Calculated properties

[PBEsol on HSE06 geometries] anatase (TiO₂), Ni atom occupying a Ti lattice site (NiTi), charge +2, spin 1, about C2 symmetry, nucleus: O with 3 Ti at 1.92 to 1.99 Å, 2.75 Å from the atom with the most spin, mean of 2 alike (remark: a lower, rearranged state exists): ¹⁷O hyperfine coupling (Axx + Ayy + Azz)/3 = -2.53 MHz, ¹⁷O dipolar hyperfine coupling T (A∥ = a_iso + 2T) = -3.98 MHz, ¹⁷O CQ = -1.08 MHz, net spin within the atom's Voronoi cell = 0.050 electrons
[DFT-r2SCAN] Ga₂O₃ in the amorphous state, Ga atom (with a share of the trapped electrons; neighbours O at 1.81, 1.85 and 2.02 Å; nearest metal Ga at 2.40 Å; 1.7 Å from the defect) at an O vacancy with one H 2.3 Å away (charge -1; as H on metal; the missing O was bonded to 3 Ga; the metals nearest to the vacant site are Ga at 1.0 Å, Ga at 1.7 Å, Ga at 3.0 Å, Ga at 3.5 Å and Ga at 3.6 Å) (remark: a learned potential made the glass; metals trap two of the electrons; includes a lasting rearrangement of the glass): gain ΔNs in sphere-integrated s-state occupation, referenced to the same atom in the defect-free system = 0.10
[ωB97M-V//ωB97X-D3(BJ)] product adduct Ta(N(CH₃)₂)Br₄···Al(N(CH₃)₂)2Br of the gas-phase ligand exchange between TaBr₅ and Al(N(CH₃)₂)3, singlet (remark: not checked against measurements): 298 K enthalpy referenced to the isolated reactants = -223.1 kJ mol⁻¹
[DFT-r2SCAN] amorphous In-Zn oxide (In:Zn = 5:1), In atom (bonded to 5 O; 2.87 Å from the defect) at two interstitial H from a split H2 (charge 0; as one H on metal and a hydroxyl; the metals nearest to either H are In at 1.8 Å, Zn at 2.3 Å, Zn at 2.4 Å, In at 2.8 Å and In at 2.8 Å) (remark: such values missed their lab check, which had only other elements; a learned potential made the glass): ¹¹⁵In nuclear quadrupole coupling constant (C_Q) = -315 MHz, EFG tensor asymmetry = 0.71
[r2SCAN+rVV10] single Zn adatom on monolayer WSe₂ (remark: this method missed its lab check on metal adatoms): E_ads (vs. isolated atom, negative = bound) = -0.182 eV
[harmonic transition-state theory on RPBE//rev-vdW-DF2] reaction Ti(N(CH3)2)3Cp(NH)* → Ti(N(CH3)2)3(Cp)* + NH* on N/Ti-terminated TiN(100) (remark: a much lower path may exist): log10 kf(200 °C) in s⁻¹ = 6.1, log10 kf(300 °C) in s⁻¹ = 7.9, log10 kf(400 °C) in s⁻¹ = 9.2, log10(k_rev/s⁻¹) at 300 °C, per site at unit coverages = 12.7
[DD-PBE0] H_i in a-In-Sn-O (In:Sn = 9:1), 153-atom sample no. 1, Fermi level at the conduction band minimum, against ½H2 (remark: a learned potential made the glass; not checked against measurements; includes a lasting rearrangement of the glass): most-stable-site formation energy (charge -1, OH plus two adjacent trapped electrons) = 0.40 eV
[DFT-r2SCAN] amorphous Ga-Zn mixed oxide with a molar Ga-to-Zn ratio of 1:1, Zn atom (bonded to 3 O and 1 H; to 4 O without the defect; 2.10 Å from the defect) at an O vacancy holding one H (charge +1; as H on metal; the missing O was bonded to 1 Ga and 3 Zn; nearest metals Ga at 1.9 Å, Zn at 2.1 Å, Zn at 2.7 Å, Ga at 2.8 Å and Zn at 3.1 Å) (remark: not checked against measurements; a learned potential made the glass; without the cell's charged background, about 0.2 eV higher per unit of positive charge; with the core hole its sign may differ): Zn 1s XPS binding energy shift (initial-state approximation) referenced to the mean of all Zn sites in the defect-free film = 0.71 eV, initial-state Zn 1s core-level binding energy shift relative to the same atom in the defect-free structure = 0.68 eV
[DFT-r2SCAN] amorphous In-Zn mixed oxide with a molar In-to-Zn ratio of 1:5, Zn atom (bonded to 4 O; 3.43 Å from the defect) at an O vacancy holding two H (charge +2; as one H on metal and a hydroxyl; the missing O was bonded to 4 Zn; nearest metals Zn at 1.7 Å, Zn at 2.0 Å, Zn at 2.2 Å, Zn at 2.6 Å and In at 3.1 Å) (remark: such values missed their lab check; a learned potential made the glass; includes a lasting rearrangement of the glass): QCC C_Q for Zn-67 = 18.5 MHz, EFG tensor asymmetry = 0.64
[r2SCAN+rVV10] hydroxylated monoclinic HfO2(001), with 7.6 bridging OH per nm², surface O atom (bonded to Hf, and to Hf of the adsorbate; 0.7 Å above the adsorbate-free surface's top heavy atom) beside the adsorbed product of the step O-H* + (O)2Hf(NMe2)2* → (O)3Hf(NMe2)* + HNMe2 (earlier: Hf(NMe2)4 binds at O-H and loses NMe2 as HNMe2, then the grafted group loses NMe2 as HNMe2 to another O-H), coverage 0.95 per nm² (remark: the product may have lower forms): oxygen–hafnium bond length = 2.01 Å, O–Hf bond length to the adsorbate = 1.94 Å
[rev-vdW-DF2] gaseous Fe(C11H16N)2, from the crystal with space group P21212, 2 formula units per primitive cell: magnitude of the molecular dipole = 2.71 D, lowest normal-mode frequency (harmonic) = 21 cm-1, ⟨Fe–C⟩ = 2.051 Å
[HISS] low-density a-InGaZnO₄ (5.53 g/cm³) with interstitial O, at a site where it rests at charge 0 as a peroxide ion, with O bonded to Zn at 2.00 Å, Ga at 2.05 Å, In at 2.38 Å, and O bonded to Zn at 1.97 Å, Zn at 2.11 Å, Fermi level at the conduction band minimum, against ½O2 (remark: a learned potential made the glass; not checked against measurements, and a related check on crystals missed; one site in one model; includes a lasting rearrangement of the glass): ΔEf (charge -2) = -2.16 eV
[LAK on r2SCAN geometries] amorphous In-Zn mixed oxide with a molar In-to-Zn ratio of 1:1, O atom (bonded to 2 In and 2 Zn; 3.20 Å from the defect) at an O vacancy (charge 0; the missing O was bonded to 2 In and 2 Zn; nearest metals In at 1.4 Å, Zn at 1.7 Å, In at 2.6 Å, Zn at 2.7 Å and Zn at 3.0 Å) (remark: such values missed their lab check; a learned potential made the glass; it may ionize in a larger cell): C_Q(¹⁷O) = -2.42 MHz
[HISS] threefold-coordinated Si defect (bonded to three Si) to which H is added, near the interface of HfSiO₄ on (001)-oriented Si, 0.7 Å into the Si from interface 1, the upper (001) face of Si against HfSiO4 (remark: one site in one model; a lower structure may be missing; the same calculation in HSE06 missed its lab check): binding energy of H relative to a free H atom (positive if bound), charge state 0 before and after binding = 3.48 eV, E_bind (isolated H atom reference, EF = E_VBM(Si), > 0 if bound) = 3.24 eV, binding energy relative to an isolated H atom with the Fermi level at Si midgap (positive = bound) = 3.48 eV, BE relative to gas-phase atomic H (EC − EF = 0 in Si, positive = favorable binding) = 3.37 eV
[CCSD(T)//ωB97X-D3(BJ)] the gas-phase dissociative ionization e⁻ + SeH(NHtBu) → Se(NHtBu)⁺ + H + 2 e⁻ (remark: not checked against measurements): 0 K thermochemical limit for the reaction = 10.40 eV
[r2SCAN-D4/SMD//B3LYP-D4] the aqueous oxidation of the Si-Si bond of SiH2F-SiH3 (a cluster model of silicon) by H2O2 with F⁻, 3 further explicit waters, etchant at 1 mol/L, its parts already together, multistep oxidation (remark: this method missed its lab check; no saddle was found, so a constrained structure stands in for it): free energy of TS1 (Si–O formation with H transfer) relative to the isolated reactants at 25 °C = 37.5 kJ mol⁻¹